Calculated properties

We ran HSE06 on GdNiBi (space group F-43m, no. 216) and found that its calculated band gap is 0.36 eV.

When La2Co14Zn3 (space group R3m, no. 160) is calculated with r²SCAN, the calculated band gap is 0.00 eV.

We ran HSEsol on MgCd2WO6 (space group I4/m) and found that its calculated band gap is 3.35 eV.

When CuCl (space group Pa-3, no. 205) is calculated with HSE06, the calculated band gap is 2.23 eV. Experiment gives CuCl (γ) a band gap of 3.39 eV (0 K, direct).

We ran r²SCAN on CsK2Cd3P3 (space group P-62m) and found that its calculated band gap is 0.56 eV.

When RaZnTe2 (space group Cmc21, no. 36) is calculated with HSE06, the calculated band gap is 1.79 eV.

When CsCl-type TlCl is calculated with DD-r²SCANH with spin-orbit coupling, the calculated band gap is 3.03 eV. Experimentally, it has a band gap of 3.22 eV (indirect).

We ran HSE06 on CsCu3S2 (space group P-3m1, no. 164) and found that its calculated band gap is 2.85 eV.

When CoOF (space group Pmn21, no. 31) is calculated with r²SCANh, the calculated band gap is 2.29 eV.

We ran HSE06 on K3ZnP2H (space group Cm) and found that its calculated band gap is 2.07 eV.

We ran HSE06 on CaLuAlO4 (space group I4mm, no. 107) and found that its calculated band gap is 5.50 eV.

When LiLuTe2 (space group R-3m) is calculated with HSE06, the calculated band gap is 1.66 eV.

We ran r²SCAN+rVV10 on Ca2FeCoB2 (space group P-4m2, no. 115) and found that its calculated band gap is 0.00 eV.

When ZrH (space group P-43n, no. 218) (spin-paired calculation) is calculated with r²SCAN, the calculated band gap is 0.00 eV.

We ran r²SCAN+U on BeMnAlO4 (space group P21/c, no. 14) and found that its calculated band gap is 1.78 eV.

We ran r²SCAN+rVV10 on β-PtBr2 (space group R-3, no. 148) and found that its calculated band gap is 1.68 eV.